CFO/Ir(111) adsorption system by rev-vdW-DF2 -> d(O_ads–Ir_surf), shortest 2.18 angstrom, d(C_ads–Ir_surf), shortest 1.97 angstrom, adsorbate O–C bond length 1.25 angstrom, adsorbate C–F bond length 1.34 angstrom